Task: estimate the HSEsol result for a thin film exposing the (110) face of RhCu4Al5 (~9 Å thick ({310} of the parent cubic lattice), outermost Cu replaced by Co) (remark: doubtful).
Answer: largest single-site spin moment (m_max) 1.804 μB